| Crystal | System | Functional | Remark | Result |
|---|---|---|---|---|
| a-Si3N4 with an areal density of 4.3 per nm² for NH2 and 4.3 per nm² for NH | reaction N-H* + Ru(acac)3 → N-Ru(acac)2* + Hacac (Ru(acac)3 = tris(acetylacetonato)ruthenium) at a full inhibitor layer of acetic acid (bound by AcOH + NH2* → C2H3O2* + NH3; 4.3 per nm²), less one molecule per cell,, 1.16 nm² slab cell, gas phase at 10 Pa | transition-state theory on HSE06-D3(BJ)//r2SCAN+rVV10 | not checked against measurements; from a constrained structure, not a true saddle; its edge-sharing tetrahedra may be unusually reactive; one patch of a glass that a learned potential made; the slab has a lower form; with estimated vibrations | log10 of the net rate per site in s⁻¹, ignoring competing reactions (150 °C) -24.1; log10 of the net rate per site in s⁻¹, ignoring competing reactions (250 °C) -20.2; log10 of the net rate per site in s⁻¹, ignoring competing reactions (350 °C) -17.6 |
| Si(100)-(2×1) with H-Si-Si-H surface dimers (one H per dimer atom) | reaction Si-H* + Si3H8 → Si-SiH(SiH3)2* + H2, 1.18 nm² slab cell, gas phase at 10 Pa | transition-state theory on rev-vdW-DF2//r2SCAN+rVV10 | this method missed its lab check on sticking probabilities; with estimated vibrations | log10 of the net rate per site in s⁻¹, ignoring competing reactions (150 °C) -20.7; log10 of the net rate per site in s⁻¹, ignoring competing reactions (250 °C) -16.7; log10 of the net rate per site in s⁻¹, ignoring competing reactions (350 °C) -13.9; log10 of the net rate per site in s⁻¹, ignoring competing reactions (450 °C) -11.9 |
| Ru (0001), bare | reaction Ru(EtCp)(dmpd) → C14H19Ru* + H* (by C-H scission; Ru(EtCp)(dmpd) = (2,4-dimethylpentadienyl)(ethylcyclopentadienyl)ruthenium) at a full inhibitor layer of butanethiol (bound by BuSH → C4H9S* + ½ H2; 5.7 per nm²), less one molecule per cell,, 1.57 nm² slab cell, gas phase at 10 Pa | transition-state theory on optB88-vdW//r2SCAN+rVV10 | not checked against measurements; a higher saddle may lie on the way; assumes that the H is carried off; with estimated vibrations | log10 of the net rate per site in s⁻¹, ignoring competing reactions (150 °C) -22.0; log10 of the net rate per site in s⁻¹, ignoring competing reactions (250 °C) -18.0; log10 of the net rate per site in s⁻¹, ignoring competing reactions (350 °C) -15.3 |
| Cu (111), bare | reaction Hf(NMe2)4 → C8H23HfN4* + H* (by C-H scission; Hf(NMe2)4 = tetrakis(dimethylamido)hafnium) at a full inhibitor layer of 1-octanethiol (bound by OctSH → C8H17S* + ½ H2; 6.1 per nm²), 1.48 nm² slab cell, gas phase at 10 Pa | transition-state theory on rev-vdW-DF2//r2SCAN+rVV10 | not checked against measurements; a structure isn't fully relaxed; a surface atom is drawn up, over an unknown barrier; from a constrained structure, not a true saddle; its electronic state is in doubt; the final products' energy is unknown; with estimated vibrations | log10 of the net rate per site in s⁻¹, ignoring competing reactions (150 °C) -53.5; log10 of the net rate per site in s⁻¹, ignoring competing reactions (250 °C) -44.3; log10 of the net rate per site in s⁻¹, ignoring competing reactions (350 °C) -38.1 |
| amorphous TiO2 film surface with an areal OH density of 4.1/nm² | reaction [C5H13O2Si]* + Ru(tmm)(CO)3 → [C5H13O2Si]Ru(tmm)(CO)2* + CO (Ru(tmm)(CO)3 = tricarbonyl(trimethylenemethane)ruthenium) at a full inhibitor layer of trimethoxy(propyl)silane (bound by Si(nPr)(OMe)3 + H* → SiC5H13O2* + CH4O; 2.0 per nm²), 1.46 nm² slab cell, gas phase at 10 Pa | transition-state theory on r2SCAN+rVV10 | not checked against measurements; an unconfirmed saddle; one patch of a glass that a learned potential made; with estimated vibrations | log10 of the net rate per site in s⁻¹, ignoring competing reactions (150 °C) -14.0; log10 of the net rate per site in s⁻¹, ignoring competing reactions (250 °C) -11.5; log10 of the net rate per site in s⁻¹, ignoring competing reactions (350 °C) -9.8 |
| amorphous SiO2 film surface with an areal OH density of 4.1/nm² | reaction O-[C8H11O2Si]* + MoO2Cl2 → O-MoOCl2(O[C8H11O2Si])* at a full inhibitor layer of trimethoxy(phenyl)silane (bound by SiPh(OMe)3 + H* → SiC8H11O2* + CH4O; 2.1 per nm²), less one molecule per cell,, 1.45 nm² slab cell, gas phase at 10 Pa | transition-state theory on rev-vdW-DF2//r2SCAN+rVV10 | not checked against measurements; one patch of a glass that a learned potential made; the product can fall back, so it assumes a further step that takes 1 s; the reference layer relaxed to a lower form; the slab has a lower form; with estimated vibrations | log10 of the net rate per site in s⁻¹, ignoring competing reactions (250 °C) -13.9; log10 of the net rate per site in s⁻¹, ignoring competing reactions (400 °C) -13.9; log10 of the net rate per site in s⁻¹, ignoring competing reactions (550 °C) -13.8 |
| clean C54-TiSi2(001) | reaction SiMe2(NMe2)2 → C6H17N2Si* + H* (by C-H scission; SiMe2(NMe2)2 = bis(dimethylamino)dimethylsilane), 1.57 nm² slab cell, gas phase at 10 Pa | transition-state theory on r2SCAN+rVV10 | this method missed its lab check on sticking probabilities; assumes that the H is carried off; other bonds change too; the slab has a lower form | log10 of the net rate per site in s⁻¹, ignoring competing reactions (150 °C) 1.5; log10 of the net rate per site in s⁻¹, ignoring competing reactions (250 °C) 0.6; log10 of the net rate per site in s⁻¹, ignoring competing reactions (350 °C) -0.1; log10 of the net rate per site in s⁻¹, ignoring competing reactions (450 °C) -0.5 |
| Co (0001), bare | reaction Ru(tmm)(CO)3 → Ru(tmm)(CO)2* + CO* (Ru(tmm)(CO)3 = tricarbonyl(trimethylenemethane)ruthenium) at a full inhibitor layer of bis(dimethylamino)dimethylsilane (bound by SiMe2(NMe2)2 → SiC6H17N2* + ½ H2; 0.7 per nm²), 1.47 nm² slab cell, gas phase at 10 Pa | transition-state theory on r2SCAN+rVV10 | not checked against measurements; from a constrained structure, not a true saddle; the product can fall back, so it assumes a further step that takes 1 s; with estimated vibrations | log10 of the net rate per site in s⁻¹, ignoring competing reactions (150 °C) 4.1; log10 of the net rate per site in s⁻¹, ignoring competing reactions (250 °C) 3.6; log10 of the net rate per site in s⁻¹, ignoring competing reactions (350 °C) 2.9 |
| Mo (110), bare | reaction HfI4 → HfI3* + I*, 1.12 nm² slab cell, gas phase at 10 Pa | transition-state theory on optB88-vdW//r2SCAN+rVV10 | r2SCAN+rVV10 missed its lab check on sticking probabilities; no saddle was found; the path is probably at a poor site; the product can fall back, so it assumes a further step that takes 1 s | log10 of the net rate per site in s⁻¹, ignoring competing reactions (150 °C) -3.6; log10 of the net rate per site in s⁻¹, ignoring competing reactions (250 °C) -3.0; log10 of the net rate per site in s⁻¹, ignoring competing reactions (350 °C) -2.5; log10 of the net rate per site in s⁻¹, ignoring competing reactions (450 °C) -2.2 |
| amorphous Al2O3 film surface with an areal OH density of 7.2/nm² | reaction EtOH → OEt* + H* (by O-H scission; EtOH = ethanol), 1.11 nm² slab cell, gas phase at 10 Pa | transition-state theory on HSE06-D3(BJ)//r2SCAN+rVV10 | r2SCAN+rVV10 missed its lab check on sticking probabilities; one patch of a glass that a learned potential made; the product can fall back, so it assumes a further step that takes 1 s; the product is barely a minimum; the slab has a lower form; with estimated vibrations | log10 of the net rate per site in s⁻¹, ignoring competing reactions (150 °C) -6.8; log10 of the net rate per site in s⁻¹, ignoring competing reactions (250 °C) -8.1; log10 of the net rate per site in s⁻¹, ignoring competing reactions (350 °C) -9.0; log10 of the net rate per site in s⁻¹, ignoring competing reactions (450 °C) -9.6 |
| model native oxide of W: a-WO3, 4.1 OH nm⁻² | reaction [C4H12NSi]H* + MoO2Cl2 → [C4H12NSi]MoO2Cl* + HCl at a full inhibitor layer of bis(dimethylamino)dimethylsilane (bound by SiMe2(NMe2)2 + 2 H* → SiC4H13N* + C2H7N; 2.0 per nm²), 1.46 nm² slab cell, gas phase at 10 Pa | transition-state theory on rev-vdW-DF2//r2SCAN+rVV10 | not checked against measurements; a product has no bond to the surface, and might desorb; from a constrained structure, not a true saddle; one patch of a glass that a learned potential made; other bonds change too; the reference layer relaxed to a lower form; with estimated vibrations | log10 of the net rate per site in s⁻¹, ignoring competing reactions (250 °C) -1.7; log10 of the net rate per site in s⁻¹, ignoring competing reactions (400 °C) -1.5; log10 of the net rate per site in s⁻¹, ignoring competing reactions (550 °C) -1.3 |
| 4H-SiC(0001), with one H on each top Si atom | reaction Si-H* + RuCp2 → Si-Ru(C5H5)* + CpH (RuCp2 = bis(cyclopentadienyl)ruthenium), 0.98 nm² cell, gas at 10 Pa | transition-state theory on optB88-vdW//r2SCAN+rVV10 | r2SCAN+rVV10 missed its lab check on sticking probabilities; a higher saddle may lie on the way; on the hexagonally stacked one of this polytype's two terraces | log10 of the net rate per site in s⁻¹, ignoring competing reactions (150 °C) -28.8; log10 of the net rate per site in s⁻¹, ignoring competing reactions (250 °C) -23.1; log10 of the net rate per site in s⁻¹, ignoring competing reactions (350 °C) -19.3; log10 of the net rate per site in s⁻¹, ignoring competing reactions (450 °C) -16.4 |
| W (110), bare | reaction [C4H10O3P]H* + Mo(NtBu)2(NMe2)2 → [C4H10O3P]Mo(NtBu)2(NMe2)* + HNMe2 (Mo(NtBu)2(NMe2)2 = bis(tert-butylimido)bis(dimethylamido)molybdenum) at a full inhibitor layer of butylphosphonic acid (bound by BuPO3H2 → PC4H10O3* + ½ H2; 5.4 per nm²), less one molecule per cell,, 1.48 nm² slab cell, gas phase at 10 Pa | transition-state theory on r2SCAN+rVV10 | not checked against measurements; a product has no bond to the surface, and might desorb; from a constrained structure, not a true saddle; other bonds change too; the reference layer relaxed to a lower form; the top may be a constrained point on the way into the layer; with estimated vibrations | log10 of the net rate per site in s⁻¹, ignoring competing reactions (150 °C) -9.0; log10 of the net rate per site in s⁻¹, ignoring competing reactions (250 °C) -8.5; log10 of the net rate per site in s⁻¹, ignoring competing reactions (350 °C) -8.2 |
| amorphous HfO2 film surface with an areal OH density of 6.7/nm² | reaction O-H* + HfCp(NMe2)3 → O-Hf(C5H5)(NMe2)2* + HNMe2 (HfCp(NMe2)3 = (cyclopentadienyl)tris(dimethylamido)hafnium) at a full inhibitor layer of pyrrole (bound by pyrrole + OH* → C4H4N* + H2O; 3.3 per nm²), less one molecule per cell,, 1.19 nm² slab cell, gas phase at 10 Pa | transition-state theory on ωB97M-V//r2SCAN+rVV10 | not checked against measurements; a spectator ligand has slipped on or left its metal; an unconfirmed saddle; one patch of a glass that a learned potential made; the separated products may be too high; with estimated vibrations | log10 of the net rate per site in s⁻¹, ignoring competing reactions (150 °C) -6.4; log10 of the net rate per site in s⁻¹, ignoring competing reactions (250 °C) -4.9; log10 of the net rate per site in s⁻¹, ignoring competing reactions (350 °C) -5.1 |
| hydroxylated monoclinic ZrO2 (-111) surface with a bridging OH density of 4.5 nm⁻² | reaction O-H* + Ru(EtCp)2 → O-Ru(EtCp)* + EtCpH (Ru(EtCp)2 = bis(ethylcyclopentadienyl)ruthenium), 1.33 nm² slab cell, gas phase at 10 Pa | transition-state theory on ωB97M-V//r2SCAN+rVV10 | r2SCAN+rVV10 missed its lab check on sticking probabilities; an upper limit | log10 of the net rate per site in s⁻¹, ignoring competing reactions (150 °C) -14.2; log10 of the net rate per site in s⁻¹, ignoring competing reactions (250 °C) -11.8; log10 of the net rate per site in s⁻¹, ignoring competing reactions (350 °C) -10.2; log10 of the net rate per site in s⁻¹, ignoring competing reactions (450 °C) -9.0 |
| Cu2O(100) surface bearing 5.6 bridging OH groups per nm², representing the native oxide of copper | reaction [C2H3O2]* + Ru(EtCp)2 → EtCp* + [C2H3O2]Ru(EtCp)* (Ru(EtCp)2 = bis(ethylcyclopentadienyl)ruthenium) at a full inhibitor layer of acetic acid (bound by AcOH + OH* → C2H3O2* + H2O; 5.6 per nm²), 1.43 nm² slab cell, gas phase at 10 Pa | transition-state theory on rev-vdW-DF2//r2SCAN+rVV10 | not checked against measurements; a higher saddle may lie on the way; a surface atom is drawn up, over an unknown barrier; no saddle was found; the product can fall back, so it assumes a further step that takes 1 s; the products lie above the transition state; with estimated vibrations | log10 of the net rate per site in s⁻¹, ignoring competing reactions (150 °C) -59.1; log10 of the net rate per site in s⁻¹, ignoring competing reactions (250 °C) -50.5; log10 of the net rate per site in s⁻¹, ignoring competing reactions (350 °C) -44.5 |